DFT results

1. C16H4Cl4N4 [P-1], at 2 GPa: HSE06+D3 computed smallest direct gap 2.341 eV
2. H2Cd2O3 [P-3m1]: HSE06+D3(BJ) computed smallest direct gap 2.112 eV